Task: estimate the SevenNet-0 (machine-learned potential) result for cubic V4Fe4BiSb3 in P-43m, No. 215.
Answer: shear sound speed (polycrystalline) 1.176 km/s and Debye temperature ΘD from the average sound velocity 156.0 K

Q: What does GGA-PBEsol give for PdNiSi4 in R-3m?
A: The lattice parameter a is 3.932 Å, the c is 19.48 Å, the crystallographic density Dx is 5.299 g/cm3, the mean nearest-neighbor separation is 2.365 Å and the shortest interatomic distance d_min is 2.320 Å.

Q: What does GGA-PBE give for tetragonal CSi3 in P-4m2, No. 115?
A: The density of states within about 0.4 eV of the Fermi energy is 0.125 states/eV per atom.

Q: What does LDA give for trigonal GaB2As3 in P3m1, No. 156?
A: The density of states within about 0.4 eV of the Fermi energy is 0.101 states/eV per atom.